First-principles data

At the optB88-vdW//rev-vdW-DF2 level, CH3CH2OH* dissociation to CH3CH2O* + H* on CH2CHCHCH2/Ru(0001) with 2.0 CH2CHCHCH2 species/nm² (1.02 nm² cell) (remark: the same calculation in rev-vdW-DF2 missed its lab check on clean surfaces' barriers; it binds differently on the clean surface) shows a ΔE_a,app (covered − clean), with gas-phase reference states of -0.05 eV.